compound & space group & theory & ΔHf [eV atom⁻¹] & experiment \\
\hline
Ba2Nd2Cd2H & I-4 & r2SCAN+rVV10 & -0.3 & - \\
Mo20FeSi42 & P2 & DFT (r2SCAN) & -0.4 & - \\
La12ThAl3N6 & P4/mmm & DFT (r2SCAN) & -1.0 & - \\
Ag16Be8Ge7RuO32 & I-4 & hybrid DFT (HSE06) & -1.3 & - \\
NiPd3 & Pm-3m & DFT (r2SCAN) & 0.0 & - \\
KHf2Ti2N5 & C2/m & DFT (PBEsol) & -1.4 & - \\
LiNiIn2 & Fm-3m & r2SCAN+rVV10 & -0.3 & - \\
LiScPt2 & Fm-3m & DFT (r2SCAN) & -1.0 & - \\
BC19N4 & Cm & r2SCAN+U+rVV10 & 0.0 & - \\
RbTi10O3N8 & R-3m & r2SCAN+rVV10 & -2.2 & - \\
Cu15Sb4BTe20 & I-4 & DFT (r2SCAN) & -0.1 & - \\
Pd2PtAl6 & Immm & DFT (PBEsol) & -0.7 & - \\
ScZr2N & Cmmm & DFT (r2SCAN) & -1.0 & - \\
Co4Ge5 & P-4c2 & DFT (r2SCAN) & 0.0 & - \\
BiMg16Si7O31F & R3m & r2SCAN0 & -3.0 & - \\
TaCu3Po3Se & R3m & DFT (r2SCAN) & -0.2 & - \\
In15Se14 & R-3 & r2SCAN+rVV10 & -0.6 & - \\
Zr2SbO2 & I4/mmm & DFT (r2SCAN) & -2.5 & - \\
Fe5Sn2B & I4/mcm & DFT (r2SCAN) & 0.2 & - \\
CaMg15Ge16AsN31 & P1 & DFT (r2SCAN) & -0.7 & - \\
K2BaIrO4 & I-4m2 & DFT (r2SCAN) & -1.7 & - \\
δ-TaN & Fm-3m & r2SCAN+rVV10 & -1.0 & TaN (phase not stated): formation enthalpy = -243.3 kJ/mol (298 K) \\
MgHf4Nb6Sn4C8 & P2/m & DFT (r2SCAN) & -0.7 & - \\
Rb2WSb6O18(IO3)2 & P-3m1 & HSE06+D3 & -1.3 & - \\